A neutral vacancy on the silicon sublattice in β-YDS (33 atoms/cell) was studied in PBE, where its calculated maximum bandgap in the neighbourhood of the Fermi energy equals 3.894 eV and its calculated gap between the highest occupied and lowest unoccupied levels equals 0.368 eV.
A neutral selenium antisite on the sulfur site in trigonal Cd2SSe (space group P3m1) (36 atoms/cell) was studied in HSE06@PBE, where its calculated maximum bandgap in the neighbourhood of the Fermi energy equals 1.701 eV and its calculated gap between the highest occupied and lowest unoccupied levels equals 1.701 eV.